First-principles data

r2SCAN ΔSCF on r2SCAN+rVV10 geometries gives a B atom (in BCl2; bonded to 2 Cl, and to F of the surface) of reacted BCl3 (split into BCl2F (with F from the slab, with no bond to the surface) and Cl (on Si)) on Si(100)-(2×1):F with F–Si–Si–F dimers (adsorbate coverage of 0.85 per nm²) (remark: not checked against measurements; other products may be lower; less sure, as electrons probably drifted into a level that the hole pulls down) a shift in B 1s core ionisation energy relative to boron attached to 3 Cl in BCl3 gas of -0.04 eV and a screening contribution to the B 1s binding energy shift with respect to B bound to 3 Cl atoms in gaseous BCl3 of -0.52 eV.
r2SCAN ΔSCF gives interstitial B in α-quartz SiO2 in P3221 (charge +1, atom: B with 3 O at 1.31 to 1.52 Å, part of the defect) (remark: such values missed their lab check, which had only other elements) a B 1s binding energy minus that of boron substituting for silicon in charge state -1 of 3.07 eV, a B 1s initial-state CLS vs. B_Si (q = -1) of 3.23 eV and a final-state contribution to the B 1s core-level shift relative to B on the Si site in charge state -1 of -0.16 eV.
r2SCAN ΔSCF on r2SCAN+rVV10 geometries predicts that a B atom (in BCl2; bonded to 2 Cl, and to 2 Ir of the surface) of the adsorbed product of the step BCl3 → BCl2* + Cl* on pristine iridium (111) substrate (adsorbate coverage of 0.98 per nm²) (remark: not checked against measurements; the product may have lower forms) has a B 1s BE shift from B with 3 bonded Cl neighbors in BCl3 vapor (WF of the adsorbate-free surface added) of -4.53 eV, a B 1s binding-energy shift excluding final-state relaxation, with the pre-adsorption surface work function added (reference: B bonded to 3 Cl in gas-phase BCl3) of -1.03 eV and a core-hole screening part of ΔEB(B 1s) relative to B coordinated by 3 Cl in BCl3(g), with the adsorbate-free work function Φ added of -3.50 eV.
HSE06 ΔSCF on r2SCAN geometries gives a C_N-V_B pair in c-boron nitride (charge -2, atom: B with 1 C at 1.55 Å and 3 N at 1.55 to 1.61 Å, 1.6 Å from the defect) (remark: such values missed their lab check, which had only other elements) a ΔEB(B 1s) relative to the perfect crystal of -2.01 eV.
r2SCAN ΔSCF on r2SCAN+rVV10 geometries gives a B atom (bonded to 3 H, and to O of the surface) of intact adsorbed BH3 on (0001)-oriented α-Al2O3 with its surface hydroxylated to 15.3 bridging OH per nm² (adsorbate coverage of 0.73 per nm²) (remark: not checked against measurements) a shift in B 1s core ionisation energy relative to boron attached to 3 H in BH3 gas of -4.57 eV, an initial-state contribution to the B 1s core-level shift relative to B bonded to 3 H in gas-phase BH3 of -2.09 eV and a screening contribution to the B 1s binding energy shift with respect to B bound to 3 H atoms in gaseous BH3 of -2.48 eV.
r2SCAN ΔSCF gives a B_C-P_Si pair in 4H-carborundum (4H polytype, charge 0, on the C site with 4 Si at 1.89 Å and the Si site with 4 C at 1.88 to 1.89 Å, atom: B with 1 P at 1.85 Å and 3 Si at 1.94 Å, part of the defect) (remark: such values missed their lab check, which had only other elements) a B 1s binding energy minus that of boron substituting for silicon in charge state -1 of -2.79 eV, a B 1s initial-state CLS vs. B_Si (q = -1) of -2.62 eV and a final-state contribution to the B 1s core-level shift relative to B on the Si site in charge state -1 of -0.17 eV.
HSE06 ΔSCF on r2SCAN geometries gives C on As's site in cubic BAs in F-43m (charge -1, atom: B with 4 As at 2.06 to 2.07 Å, 4.0 Å from the defect) (remark: such values missed their lab check, which had only other elements) a ΔEB(B 1s) relative to the perfect crystal of -0.45 eV.
r2SCAN ΔSCF on r2SCAN+rVV10 geometries predicts that a B atom (bonded to 3 Cl, and to Co of the surface) of intact adsorbed BCl3 on bare CoSi2(111), ending in a Si-Co-Si trilayer (coverage 0.91 per nm²) (remark: not checked against measurements; at best metastable, as a reacted form is lower) has a B 1s BE shift from B with 3 bonded Cl neighbors in BCl3 vapor (WF of the adsorbate-free surface added) of -2.84 eV, a B 1s binding-energy shift excluding final-state relaxation, with the pre-adsorption surface work function added (reference: B bonded to 3 Cl in gas-phase BCl3) of 0.13 eV and a core-hole screening part of ΔEB(B 1s) relative to B coordinated by 3 Cl in BCl3(g), with the adsorbate-free work function Φ added of -2.97 eV.
HSE06 ΔSCF on r2SCAN geometries predicts that a B_Al-O_N pair in AlN (aluminium nitride) (charge +1, atom: B with 3 N at 1.53 Å, part of the defect) (remark: such values missed their lab check, which had only other elements) has a B 1s binding energy minus that of boron substituting for aluminum in charge state 0 of 0.75 eV.
PBEsol ΔSCF on r2SCAN+rVV10 geometries predicts that a B atom (in BCl2; bonded to 2 Cl, and to 2 Ru of the surface) of reacted BCl3 (split into BCl2 (on Ru) and Cl (on Al and Ru)) on pristine RuAl(110) (adsorbate coverage of 1.00 per nm²) (remark: not checked against measurements; other products may be lower) has a B 1s BE shift from B with 3 bonded Cl neighbors in BCl3 vapor (WF of the adsorbate-free surface added) of -4.34 eV.
PBEsol ΔSCF on r2SCAN geometries gives a B_Si-Si_N pair in β-trisilicon tetranitride (charge +2, on the N site with 3 Si at 1.73 Å, atom: B with 3 N at 1.44 to 1.58 Å, part of the defect) (remark: such values missed their lab check, which had only other elements) a B 1s binding energy minus that of boron substituting for silicon in charge state -1 of 1.76 eV.
RPBE ΔSCF on r2SCAN+rVV10 geometries predicts that a B atom (bonded to 4 H and B; 2.5 Å above the adsorbate-free surface's top heavy atom) of intact adsorbed B2H6 on Mo(110), with half a layer of O in threefold hollows (2×1) (coverage 0.89 per nm²) (remark: not checked against measurements; at best metastable, as a reacted form is lower) has a B 1s core-level shift relative to B bonded to 4 H and one B in gas-phase B2H6 after adding the work function of the adsorbate-free surface of -2.08 eV.
r2SCAN ΔSCF on r2SCAN+rVV10 geometries gives a B atom (in B2H5; bonded to 3 H and B, and to Si and Ni of the surface) of reacted B2H6 (split into B2H5 (on Ni and Si) and H (on Si)) on clean NiSi(010) slab (Miller indices referred to the Pnma cell with b shortest) (adsorbate coverage of 0.89 per nm²) (remark: not checked against measurements; the thin slab distorts; the surface is metastable, as it has a lower form; other products may be lower) a B 1s core-level shift relative to B bonded to 4 H and one B in gas-phase B2H6 after adding the work function of the adsorbate-free surface of -2.28 eV, a B 1s core-level shift in the initial-state approximation (referenced to B bonded to 4 H and B in gas-phase B2H6, with the pre-adsorption work function added) of 1.39 eV and a final-state term of the B 1s CLS (ref. B bound to 4 H and B in B2H6 gas, adsorbate-free surface WF added) of -3.67 eV.
r2SCAN ΔSCF on r2SCAN+rVV10 geometries predicts that a B atom (in B2H5; bonded to 3 H and B, and to 3 Ru of the surface) of reacted B2H6 (split into B2H5 (on Ru) and H (on Ru)) on pristine ruthenium (0001) substrate (adsorbate coverage of 0.99 per nm²) (remark: not checked against measurements; other products may be lower) has a B 1s core-level shift relative to B bonded to 4 H and one B in gas-phase B2H6 after adding the work function of the adsorbate-free surface of -2.64 eV, a B 1s core-level shift in the initial-state approximation (referenced to B bonded to 4 H and B in gas-phase B2H6, with the pre-adsorption work function added) of 1.15 eV and a final-state term of the B 1s CLS (ref. B bound to 4 H and B in B2H6 gas, adsorbate-free surface WF added) of -3.79 eV.
r2SCAN ΔSCF gives a B_Ge-H_i pair in Ge (germanium) (at the measured lattice, charge 0, atom: B with 1 H at 1.31 Å and 3 Ge at 2.12 to 2.13 Å, part of the defect) (remark: such values missed their lab check, which had only other elements; one k-point can split like atoms by about 0.3 eV; less sure, as charge may have moved towards the hole) a B 1s binding energy minus that of boron substituting for germanium in charge state -1 of 0.38 eV and a final-state contribution to the B 1s core-level shift relative to B on the Ge site in charge state -1 of 0.04 eV.
HSE06 ΔSCF on r2SCAN geometries predicts that a B_Ga-O_As pair in GaAs (gallium monoarsenide) (charge +1, atom: B with 1 O at 1.32 Å and 2 As at 2.15 Å, part of the defect) (remark: such values missed their lab check, which had only other elements; one k-point can split like atoms by about 0.3 eV) has a B 1s binding energy minus that of boron substituting for gallium in charge state 0 of 0.95 eV.
HSE06 ΔSCF on r2SCAN+rVV10 geometries predicts that a B atom (in B2H6; bonded to 3 H, and to O of the surface) of reacted B2H6 (rearranged) on bare monoclinic HfO2(-111) (coverage 0.76 per nm²) (remark: not checked against measurements; other products may be lower) has a B 1s CLS vs. the B site with 4 H and one B as bonded neighbors in gas-phase B2H6 of -1.00 eV.